DFT results

Q: What does SevenNet-l3i5 (machine-learned potential) give for Cu3O2Se [P-6m2]?
A: The formation enthalpy is -0.25 eV atom⁻¹.

Q: What does r²SCAN give for the zirconium nickel antimonide Zr3Ni3Sb4 [I-43d] (remark: without LO-TO splitting)?
A: The highest phonon wavenumber at q = 0 (without LO–TO splitting) is 273 cm⁻¹.

Task: estimate the PET-MAD-S 1.6 (machine-learned potential) result for Hf2Zr2C3As [R-3m].
Answer: stiffness matrix element C44 144.8 GPa, Poisson's ratio (Voigt–Reuss–Hill average) 0.213, longitudinal sound velocity v_l (polycrystalline) 6.199 km/s, S-wave velocity of the polycrystalline material 3.741 km/s and Debye temperature Θ_D from the average sound velocity 505.6 K

Task: estimate the PBE+U result for the cobalt bismuth manganese oxide CoBi2MnO6 [C2/c].
Answer: magnetic moment 0.60 μB per atom

Task: estimate the PBEsol result for LaScO3 [P3m1].
Answer: length of lattice vector a 3.679 Å, c-axis length 5.780 Å, volumetric mass density 5.681 g/cc and average nearest-neighbor distance 2.180 Å
When LaScO3 (perovskite, Pnma) is measured, the density is 5.786 g/cm³ (from unit-cell volume).

Task: estimate the RPBE result for La2ScTiO6 [P4/mmm] (at 2 GPa) (remark: doubtful).
Answer: magnetic moment 0.06 μB per atom

Q: What does PET-OMat-S (machine-learned potential) give for the cobalt silicide Co3Si2 [P-6m2]?
A: The formation enthalpy is -0.32 eV atom⁻¹.

Task: estimate the r²SCAN result for the cesium scandium iron fluoride CsScFeF6 [Imma].
Answer: maximum local spin moment 3.700 Bohr magnetons

Task: estimate the PET-MAD-S 1.6 (machine-learned potential) result for Hg6SSe5 [P3m1].
Answer: stiffness matrix element C44 12.41 GPa, Poisson's ratio (Voigt–Reuss–Hill average) 0.363, longitudinal sound velocity v_l (polycrystalline) 2.941 km/s, S-wave velocity of the polycrystalline material 1.365 km/s and Debye temperature Θ_D from the average sound velocity 148.7 K

Task: estimate the LDA result for Hg2STe [R-3m].
Answer: mean atomic volume 23.1 A^3/atom

Task: estimate the PBE result for the gallium yttrium arsenide GaY2As3 [Cmcm] (at 6 GPa).
Answer: mean atomic volume 25.6 A^3/atom

Q: What does PW91 give for titanium monosilicide [Cmmm]?
A: The electronic density of states near the Fermi level (within about 0.2 eV) is 0.595 states/eV per atom.

Task: estimate the PET-OMat-S (machine-learned potential) result for the thorium platinum germanide ThPt2Ge2 [P4/nmm].
Answer: stiffness matrix element C44 21.46 GPa, Poisson's ratio (Voigt–Reuss–Hill average) 0.422, longitudinal sound velocity v_l (polycrystalline) 3.644 km/s, S-wave velocity of the polycrystalline material 1.336 km/s and Debye temperature Θ_D from the average sound velocity 168.2 K

Task: estimate the PBEsol result for Hg3STe2 [P3m1].
Answer: volumetric mass density 7.823 g/cc, average nearest-neighbor distance 2.685 Å, length of lattice vector a 4.463 Å and average distance from the Hg site to its 4 nearest neighbors 2.738 Å

Q: What does PBEsol give for ordered Cd0.375Zn0.625 [Pmm2] (at 9 GPa)?
A: The length of lattice vector a is 2.815 Å, the unit-cell parameter b is 8.871 Å, the c-axis length is 4.864 Å, the volumetric mass density is 9.080 g/cc, the average nearest-neighbor distance is 2.695 Å and the shortest Cd nearest-neighbour distance is 2.697 Å.

Q: What does HSE06 give for ordered SnS1.5Se0.5 [Pm] (+2% biaxial strain in the (100) plane)?
A: The calculated minimum direct band gap is 1.783 eV.